{"formula": "am-InGaZnO4", "case": "O atom (bonded to 1 In, 1 Ga and 2 Zn; 3.21 Å from the defect) at an O vacancy holding one H (charge -1; as H on metal; the missing O was bonded to 1 In and 2 Ga; nearest metals Ga at 1.5 Å, Zn at 1.6 Å, Zn at 2.3 Å, Ga at 2.5 Å and Ga at 3.0 Å)", "xc": "LAK on r2SCAN geometries", "remark": "such values missed their lab check; a learned potential made the glass; metals trap two of the electrons, and in HSE06 such forms are almost never as stable as charge +1", "quadrupole coupling C_Q of ¹⁷O [MHz]": -1.44}